Calculated properties

formula, symmetry, case, functional, remark, result
Cu interstitial transport along the (10-13) twin in WC-structured TaN, -, -, DFT-PBEsol, not checked against measurements, migration energy along [1-210] 1.35 eV; migration energy along [30-3-2] 6.35 eV
hexagonal AlCTa2, "P63/mmc, hexagonal", "vacancy-assisted Hf migration, starting from Hf on Al's site and a vacancy of Al, whose lowest pair has Hf moved to Ta's site", PBEsol on r2SCAN geometries, not checked against measurements; activation energies built on it missed their lab check, "Em in the (001) plane 1.24 eV; highest transition-state energy among the impurity hops, referenced to the ground-state impurity–vacancy complex 1.24 eV"
Ti2N, P42/mnm, "Fe migration by the vacancy mechanism, on Ti's site, paired with a vacancy of Ti", optB86b-vdW on r2SCAN geometries, not checked against measurements; activation energies built on it missed their lab check, "Em in the (001) plane 2.26 eV; upper limit on the migration energy for diffusion in all three dimensions 2.26 eV; highest transition-state energy among the impurity hops, referenced to the ground-state impurity–vacancy complex 1.96 eV"
OsAl, Pm-3m, "Sc migration by the vacancy mechanism, on Al's site, paired with a vacancy of Al", PBEsol on r2SCAN geometries, not checked against measurements; an upper bound; activation energies built on it missed their lab check, "migration barrier in all three dimensions 4.04 eV; highest transition-state energy among the impurity hops, referenced to the ground-state impurity–vacancy complex 3.89 eV"
cubic RuSi, "Pm-3m, cubic", "vacancy-assisted Hf migration, on Ru's site, paired with a vacancy of Ru", RPBE on r2SCAN geometries, not checked against measurements; an upper bound; activation energies built on it missed their lab check, "migration barrier in all three dimensions 3.14 eV; highest transition-state energy among the impurity hops, referenced to the ground-state impurity–vacancy complex 2.64 eV"
Mo3Si, Pm-3n, "Nb migration by the vacancy mechanism, on Mo's site, paired with a vacancy of Mo", PBEsol on r2SCAN geometries, not checked against measurements; activation energies built on it missed their lab check, "migration energy along [100] 3.33 eV; upper limit on the migration energy for diffusion in all three dimensions 3.43 eV; highest transition-state energy among the impurity hops, referenced to the ground-state impurity–vacancy complex 0.73 eV"
Si_ad on Si-terminated C11b WSi2(001), -, "ideal cut, lowest-energy termination", RPBE, the same calculation in r2SCAN missed its lab check on pure metals' adatoms; this ideal face wouldn't be stable in equilibrium, activation energy for migration 1.04 eV
cubic Au, "Fm-3m, cubic", "vacancy-assisted Sb migration, on Au's site, paired with a vacancy of Au", DFT-r2SCAN, not checked against measurements, "migration barrier in all three dimensions 0.54 eV; highest transition-state energy among the impurity hops, referenced to the ground-state impurity–vacancy complex 0.44 eV; solute–vacancy binding energy (positive = attractive) 0.21 eV"
cubic AlIr, "Pm-3m, cubic", "vacancy-assisted W migration, on Al's site, paired with a vacancy of Al", PBEsol on r2SCAN geometries, not checked against measurements; activation energies built on it missed their lab check, "migration barrier in all three dimensions 3.74 eV; highest transition-state energy among the impurity hops, referenced to the ground-state impurity–vacancy complex 3.74 eV"
the Ti adatom on Si-terminated C49 TiSi2(110), -, top atoms shifted to the lowest form found in the cut's own cell, RPBE, the same calculation in r2SCAN missed its lab check on pure metals' adatoms; its lowest form is Si vacancy plus Ti on Si's site plus 2 × Si adatom; a lower path may exist; a lower form of the defect may exist; may not be converged with the cell's size; uses lower magnetic states in which it wasn't relaxed; this form of the face wouldn't be stable in equilibrium, "migration energy along [001] 1.18 eV; effective diffusion barrier along [001], formation energy plus migration barrier, stoichiometric crystal at 300 °C 2.22 eV; diffusion barrier along [001] measured from the lowest-energy metastable state on the pathway 0.92 eV; energy of the saddle point for diffusion in the [001] direction with respect to the unreconstructed defect 0.70 eV; migration energy Em for motion across [001] 2.30 eV; E_f + Em, diffusion ⊥ [001], stoichiometric, 300 °C 3.34 eV"
hexagonal CMo, "P-6m2, hexagonal", "vacancy-assisted Bi migration, on Mo's site, paired with a vacancy of Mo", RPBE on r2SCAN geometries, not checked against measurements; activation energies built on it missed their lab check, "migration barrier in all three dimensions 3.51 eV; highest transition-state energy among the impurity hops, referenced to the ground-state impurity–vacancy complex 1.47 eV"
cubic Ag, "Fm-3m, cubic", "vacancy-assisted W migration, on Ag's site, paired with a vacancy of Ag", PBEsol on r2SCAN geometries, not checked against measurements, "migration barrier in all three dimensions 1.40 eV; highest transition-state energy among the impurity hops, referenced to the ground-state impurity–vacancy complex 1.40 eV; solute–vacancy binding energy (positive = attractive) -0.01 eV"
diffusion of the Ni self-interstitial along the coincidence interface of NiAl(110) with N-terminated wurtzite AlN(000-1), -, "matched at 8:11 surface cells, rotated by 12.4°, AlN strained by 3.7% and -2.7%", DFT-PBEsol, the same calculation in r2SCAN missed its lab check; an idealized interface; may depend on the cell's width, migration energy along [1-10] 1.45 eV
cubic CZr, "Fm-3m, cubic", "vacancy-assisted Os migration, on C's site, paired with a vacancy of C", DFT-r2SCAN, not checked against measurements; activation energies built on it missed their lab check, "migration barrier in all three dimensions 2.29 eV; highest transition-state energy among the impurity hops, referenced to the ground-state impurity–vacancy complex 2.29 eV"
cubic MgO, "Fm-3m, cubic", "interstitial Zn (Zn_i) diffusion, path: the lowest for long-range travel, charge 0", DFT-r2SCAN, not checked against measurements, "Em 0.85 eV; activation volume for migration (positive when the barrier increases with pressure) 3.5 Å³; dE_m/dε for in-plane biaxial strain, (001) plane (ε > 0 in tension, min. over orientations) -60 meV/%; strain derivative of the migration barrier for biaxial strain in the (001) plane (tensile positive), maximum over orientations -34 meV/%; minimum strain derivative of the migration barrier over orientations, uniaxial stress along [110] (tensile strain positive) -106 meV/%; (∂Em/∂ε)_max over orientations, uniaxial stress along [110], tension positive 49 meV/%"